When Vac_{As}⁰ (8-fold site) in TaAs2 (tantalum diarsenide) in C2/m, monoclinic (36-atom cell, Ta-rich) is calculated with HSE06 (remark: doubtful: it includes the strain energy of another functional's geometry), the E_f is 2.47 eV.
We ran optB88-vdW on Vac_{Sb}⁰ in InSbTe2 in P4/mmm, tetragonal (32-atom cell, from the pure elements) (remark: doubtful: it includes the strain energy of another functional's geometry) and found that its E_f is -0.01 eV.
We ran r2SCAN on Ag_{i}⁰ in Ca2AgN in Cmcm, orthorhombic (32-atom cell, from the pure elements) and found that its E_f is 0.43 eV.
When Sc_{Au}⁰ (8-fold site) in Sc5RhAu4 in P4/mmm, tetragonal (40-atom cell, from the pure elements) is calculated with PBEsol, the E_f is 1.87 eV.
When Sb_{Ga}⁰ (next to 3 As and 3 Sb) in In4Ga3As2Sb5 in P1, triclinic (28-atom cell, from the pure elements) is calculated with PBEsol, the E_f is 0.09 eV.
When a neutral Pt interstitial in Y4PtGa3 in P1 (32-atom cell, from the pure elements) is calculated with r2SCAN, the E_f is 0.00 eV.
When S_{Se}⁰ in ordered SnS0.5Se0.5 in R3m, rhombohedral (28-atom cell, from the pure elements) is calculated with LDA (remark: doubtful: it includes the strain energy of another functional's geometry), the E_f is -0.07 eV.
When Vac_{Te}⁰ in a sheet of InGaSTe (36-atom cell, from the pure elements) is calculated with r2SCAN, the E_f is 2.56 eV.
We ran optPBE-vdW on Va_{S}⁰ (next to 1 Hf and 2 V) in Hf2VSnS8 in P2/m, monoclinic (36-atom cell, from the pure elements) (remark: doubtful: it includes the strain energy of another functional's geometry) and found that its E_f is 1.50 eV.
We ran r²SCAN+rVV10 on Vac_{Sc}⁰ (site 1 of 3) in Sc3InAl4N8 in Cm, monoclinic (32-atom cell, from the pure elements) (remark: doubtful: it includes the strain energy of another functional's geometry) and found that its E_f is 9.18 eV.
We ran r2SCAN on a neutral Pb-on-Se antisite (site 3 of 4) in MgPb7Se8 in P-1 (32-atom cell, from the pure elements) and found that its E_f is 3.31 eV.
We ran rVV10 on Vac_{S}⁰ (site 4 of 8) in HfSnS4 in P3m1, trigonal (48-atom cell, from the pure elements) and found that its E_f is 1.49 eV.
When a neutral N interstitial in Pd9Au2Zn in P4/mmm (24-atom cell, from the pure elements) is calculated with HSE06 (remark: doubtful: it includes the strain energy of another functional's geometry), the E_f is 1.45 eV.
We ran rVV10 on Vac_{Se}⁰ (site 6 of 10) in Nb4WSe10 in Cm, monoclinic (45-atom cell, from the pure elements) (remark: doubtful: it relaxed to a cell whose proportions differ from the given one's by over 8%) and found that its E_f is 2.25 eV.
We ran PBEsol on Vac_{Sc}⁰ (site 4 of 4) in YSc4AlN6 in Cm, monoclinic (24-atom cell, from the pure elements) (remark: doubtful) and found that its E_f is 10.03 eV.
We ran MACE-MPA-0 (machine-learned potential) on Vac_{Ag}⁰ in Mg3La4Ag in P4/mmm, tetragonal (32-atom cell, from the pure elements) and found that its E_f is 1.28 eV.
When a neutral Y interstitial in Y6SbTe3S2 in C2/m (36-atom cell, from the pure elements) is calculated with HSE06 (remark: doubtful: it includes the strain energy of another functional's geometry), the E_f is 4.11 eV.
When Sc_{Ga}⁰ in Sc5Ga2Sn in Fmmm, orthorhombic (32-atom cell, from the pure elements) is calculated with r2SCAN, the E_f is 3.13 eV.
When a neutral Mn-on-Cr antisite in Mn2Cr3AlS8 in R-3m (28-atom cell, from the pure elements) is calculated with r2SCAN, the E_f is 0.57 eV.
When Cu_{i}⁰ in Sr2NH (strontium nitride hydride) in R-3m, rhombohedral (28-atom cell, from the pure elements) is calculated with r2SCAN, the E_f is 2.78 eV.
When a neutral Se-on-Sb antisite (site 1 of 2) in Sc5Sb4Se in Immm (30-atom cell, from the pure elements) is calculated with r²SCAN+SOC (remark: doubtful: it includes the strain energy of another functional's geometry), the E_f is -1.26 eV.
We ran HSE06 on Pd_{i}⁰ in PdTe (palladium monotelluride) in R3m, rhombohedral (30-atom cell, Te-rich) (remark: doubtful: it includes the strain energy of another functional's geometry) and found that its E_f is 0.80 eV.
When Vac_{As}⁰ in Ba5As2 in P-1, triclinic (28-atom cell, As-rich) is calculated with HSE06 (remark: doubtful: it includes the strain energy of another functional's geometry), the E_f is 3.40 eV.
We ran PBEsol on Al_{Rh}⁰ (14-fold site) in YRh4Ga2Al in R-3m, rhombohedral (32-atom cell, from the pure elements) and found that its E_f is 1.59 eV.